DFT results

Within r²SCAN, hydrogen interstitial defect in a-In-Ti-O, In/Ti = 5/1 (S2 (155-atom structural model)) (remark: a learned potential made the glass; not checked against measurements) is found to have an arithmetic mean of the energies at all O sites, relative to the lowest-energy form found, at charge +1 of 0.95 eV and a spread (standard deviation) of the site energies over all O sites, charge state +1 of 0.36 eV.